Q: What does r²SCAN give for the Ca–vacancy complex ($\mathrm{Ca_{Ga}}$–$\mathrm{V_{Ga}}$) in monoclinic Ga$_2$O$_3$ (at Ga sites with 4 O neighbors (average 1.84 Å) and 6 O neighbors (average 2.00 Å), spin moment 0 μB in the -2 charge state and 1 μB in the -3 charge state, with the -2 charge state in a metastable structure) (remark: one charge is never the lowest (negative U); may be a broken-symmetry spin state; the pair isn't bound at some charges; an unsure charge correction)?
A: The ΔQ (-2/-3) is 2.02 amu^½ Å and the peak atomic displacement for the -2/-3 charge-state pair is 0.12 Å.

Q: What does HISS give for Pt at the Al position ($\mathrm{Pt_{Al}}$) in sapphire (Al$_2$O$_3$) (total spin moment of 1 μB in the 0 charge state and 2 μB in the -1 charge state)?
A: The ΔQ (0/-1) is 2.27 amu^½ Å and the peak atomic displacement for the 0/-1 charge-state pair is 0.15 Å.

Task: estimate the HSE06 result for Zn replacing Hf near the interface of an amorphous HfO$_2$ layer on amorphous InGa$_3$Zn$_2$O$_8$ (a-HfO$_2$ side, 2.5 Å from interface 2, site with 6 O nearest neighbors) (remark: one site in one model; includes a wider rearrangement of the stack; involves a charge at which the stack's own anions bond to each other; not converged with the cell's size; this method missed its lab check; includes rebonding).
Answer: ΔQ (+2/0) 26.3 amu^½ Å

Task: estimate the HISS result for interstitial Mo in zinc-blende GaAs [F-43m] (net spin 2 μB at charge +2 and 1 μB at charge +1).
Answer: ΔQ (+2/+1) 2.43 amu^½ Å and peak atomic displacement for the +2/+1 charge-state pair 0.11 Å

Task: estimate the HSE06 result for a near-interface H_i at the GaN(1$\bar{1}$00)/SiO$_2$ interface (d = 1.9 Å from interface 2 into a-SiO$_2$, bonding: 1 O (q = +1), 1 Si (q = -1)) (remark: one site in one model; its depth differs with its charge; this method missed its lab check; includes rebonding).
Answer: ΔQ (+1/-1) 9.5 amu^½ Å

Task: estimate the HISS result for As at the Se position ($\mathrm{As_{Se}}$) in zinc blende ZnSe [#216] (total spin moment of 1 μB in the 0 charge state and 0 μB in the -1 charge state).
Answer: ΔQ (0/-1) 3.09 amu^½ Å and peak atomic displacement for the 0/-1 charge-state pair 0.23 Å

Q: What does DD-r2SCAN give for interstitial N in monoclinic ZrO2 [P21/c] (net spin 0 μB at charge +5 and 1 μB at charge +4, in a metastable form at charge +5) (remark: one charge is never the lowest (negative U); an unsure charge correction)?
A: The ΔQ (+5/+4) is 2.38 amu^½ Å and the peak atomic displacement for the +5/+4 charge-state pair is 0.28 Å.

Q: What does DD-r2SCAN give for C at the S position ($\mathrm{C_{S}}$) in 2H-WS$_2$ (total spin moment of 1 μB in the -1 charge state and 0 μB in the -2 charge state) (remark: an unsure charge correction)?
A: The ΔQ (-1/-2) is 1.42 amu^½ Å and the peak atomic displacement for the -1/-2 charge-state pair is 0.05 Å.

Q: What does DD-r2SCAN give for Bi at the Si position ($\mathrm{Bi_{Si}}$) in sinoite (Si$_2$N$_2$O) (total spin moment of 0 μB in the +1 charge state and 1 μB in the 0 charge state)?
A: The ΔQ (+1/0) is 4.15 amu^½ Å and the peak atomic displacement for the +1/0 charge-state pair is 0.42 Å.

Q: What does DD-r2SCAN give for the B–vacancy complex ($\mathrm{B_{Ga}}$–$\mathrm{V_{N}}$) in wurtzite GaN [#186] (total spin moment of 0 μB in the +3 charge state and 1 μB in the +2 charge state) (remark: one charge is never the lowest (negative U))?
A: The ΔQ (+3/+2) is 4.14 amu^½ Å and the peak atomic displacement for the +3/+2 charge-state pair is 0.28 Å.

Q: What does DD-r2SCAN give for N at the O position ($\mathrm{N_{O}}$) in rutile GeO$_2$ [#136] (total spin moment of 0 μB in the +3 charge state and 1 μB in the +2 charge state) (remark: it has rearranged away from the named sites; one charge is never the lowest (negative U); the same atoms are lower as another defect)?
A: The ΔQ (+3/+2) is 5.25 amu^½ Å and the peak atomic displacement for the +3/+2 charge-state pair is 0.67 Å.

Q: What does HSE06 give for Sc at the Sn position ($\mathrm{Sc_{Sn}}$) in tetragonal rutile SnO$_2$ (total spin moment of 1 μB in the 0 charge state and 0 μB in the -1 charge state)?
A: The ΔQ (0/-1) is 3.02 amu^½ Å and the peak atomic displacement for the 0/-1 charge-state pair is 0.16 Å.

Task: estimate the HSE06+D3(BJ) result for interstitial H near the interface of amorphous Al2O3 on SnO(001) (depth 0.0 Å in SnO from interface 1, O-bonded (1) at charge +1, Sn-bonded (1) at charge -1) (remark: one site in one model; one charge is only metastable; its depth differs with its charge; this method missed its lab check; includes rebonding).
Answer: ΔQ (+1/-1) 12.2 amu^½ Å

Task: estimate the DD-r2SCAN result for Ag at the Hf position ($\mathrm{Ag_{Hf}}$) in HfZrO$_4$ [#7] (total spin moment of 1 μB in the 0 charge state and 0 μB in the -1 charge state).
Answer: ΔQ (0/-1) 2.34 amu^½ Å and peak atomic displacement for the 0/-1 charge-state pair 0.23 Å

Q: What does HSE06 give for Cl on C's site next to interstitial F in 4H-SiC [P63mc] (on the quasi-cubic site of C, net spin 0 μB at charge +2 and 1 μB at charge +1)?
A: The ΔQ (+2/+1) is 1.53 amu^½ Å and the peak atomic displacement for the +2/+1 charge-state pair is 0.24 Å.

Task: estimate the r²SCAN result for the Au–C complex ($\mathrm{Au_{Si}}$–$\mathrm{C_{i}}$) in Si-I (total spin moment of 0 μB in the -1 charge state and 1 μB in the -2 charge state) (remark: the same atoms are lower as another defect; the spin is unsure; may be a broken-symmetry spin state; one charge would lose its carrier to a band).
Answer: ΔQ (-1/-2) 1.14 amu^½ Å and peak atomic displacement for the -1/-2 charge-state pair 0.07 Å

Q: What does r²SCAN give for Mg on In's site next to a vacancy of In in bixbyite In2O3 [Ia-3] (on the In site with 6 O neighbours at a mean 2.18 Å and the In site with 6 O neighbours at a mean 2.19 Å, net spin 3 μB at charge +1 and 2 μB at charge 0) (remark: the same atoms are lower as another defect)?
A: The ΔQ (+1/0) is 1.66 amu^½ Å and the peak atomic displacement for the +1/0 charge-state pair is 0.21 Å.

Q: What does HISS give for a substitutional Ti impurity ($\mathrm{Ti_{C}}$) in diamond (C) (total spin moment of 1 μB in the +1 charge state and 0 μB in the 0 charge state)?
A: The ΔQ (+1/0) is 0.66 amu^½ Å and the peak atomic displacement for the +1/0 charge-state pair is 0.12 Å.

Task: estimate the DD-r2SCAN result for the P–P complex ($\mathrm{P_{Si}}$–$\mathrm{P_{Si}}$) in low quartz (SiO$_2$) (total magnetization (μB): 1 for q = -1, 0 for q = -2, metastable minimum for q = -1) (remark: one charge is never the lowest (negative U)).
Answer: ΔQ (-1/-2) 8.94 amu^½ Å and peak atomic displacement for the -1/-2 charge-state pair 0.94 Å

Q: What does DD-r2SCAN give for Ti on Si's site next to a vacancy of N in β-Si3N4 [P63/m] (on the N site with 3 Si neighbours at a mean 1.73 Å, net spin 0 μB at charge +3 and 1 μB at charge +2, in a metastable form at charge +2) (remark: it has rearranged away from the named sites; one charge is never the lowest (negative U))?
A: The ΔQ (+3/+2) is 1.29 amu^½ Å and the peak atomic displacement for the +3/+2 charge-state pair is 0.13 Å.

Task: estimate the r²SCAN result for the Ba–vacancy complex ($\mathrm{Ba_{Hf}}$–$\mathrm{V_{O}}$) in monoclinic HfO$_2$ [#14] (3-fold Hf-coordinated O site, mean distance 2.08 Å, total magnetic moment 1 μB for q = -1 and 0 μB for q = -2).
Answer: ΔQ (-1/-2) 2.78 amu^½ Å and peak atomic displacement for the -1/-2 charge-state pair 0.16 Å

Task: estimate the HSE06+D3(BJ) result for interstitial O near the interface of amorphous HfO2 on monolayer WS2 (0.1 Å into the monolayer WS2 from interface 1, bonded to 1 S at charge 0, bonded to 1 H + 1 Hf at charge -2) (remark: one site in one model; a metastable level; its depth differs with its charge; this method missed its lab check; includes rebonding).
Answer: ΔQ (0/-1) 11.8 amu^½ Å

Task: estimate the HSE06 result for O_i near the a-HfO$_2$/a-In$_2$O$_3$ interface (6.8 Å deep in the a-In$_2$O$_3$ layer measured from interface 1, with bonds to 1 In and 2 O when charged +2, and to 4 In when charged -2) (remark: one site in one model; a metastable level; the glass itself may hold the carrier; the defect moves or rebonds away from this site; its depth differs with its charge; this method missed its lab check; includes rebonding).
Answer: ΔQ (+2/+1) 23.3 amu^½ Å

Task: estimate the HSE06 result for Fe at the Al position ($\mathrm{Fe_{Al}}$) in rhombohedral LaAlO$_3$ (total spin moment of 3 μB in the +2 charge state and 2 μB in the +1 charge state) (remark: the spin is unsure).
Answer: ΔQ (+2/+1) 1.66 amu^½ Å and peak atomic displacement for the +2/+1 charge-state pair 0.07 Å